DFT results

Within r2SCAN meta-GGA, tetragonal RhCuBe2 intermetallic in P4/mmm, no. 123 is found to have a current spin polarisation (positive for majority spin) of 0.0 %.
tetragonal PdBe12 intermetallic in I4/mmm, no. 139 was studied in r2SCAN meta-GGA, where its current spin polarisation (positive for majority spin) equals 0.0 %, its minimum plasma frequency over all directions equals 3.60 eV, its maximum plasma frequency over all directions equals 4.65 eV, its resistivity–mean free path product equals 20.8 10⁻¹⁶ Ω m², its ρλ along the best axis equals 15.6 10⁻¹⁶ Ω m² and its ρ0λ along the worst transport axis equals 25.0 10⁻¹⁶ Ω m².
BaMg2RhH8 in P-3m1 was studied in r2SCAN+rVV10, where its current spin polarisation (positive for majority spin) equals 0.0 %, its square root of the Fermi-surface average of v_F² equals 5.40 10⁵ m/s, its minimum plasma frequency over all directions equals 2.95 eV, its resistivity–mean free path product equals 30.6 10⁻¹⁶ Ω m², its ρλ along the best axis equals 28.8 10⁻¹⁶ Ω m² and its ρ0λ along the worst transport axis equals 31.6 10⁻¹⁶ Ω m².
Within r2SCAN+rVV10, trigonal CuTe2 (copper ditelluride) in P-3m1, no. 164 is found to have a current spin polarisation (positive for majority spin) of 0.0 %, a square root of the Fermi-surface average of v_F² of 10.19 10⁵ m/s, a minimum plasma frequency over all directions of 6.93 eV, a resistivity–mean free path product of 9.3 10⁻¹⁶ Ω m², a ρλ along the best axis of 7.7 10⁻¹⁶ Ω m² and a ρ0λ along the worst transport axis of 10.4 10⁻¹⁶ Ω m².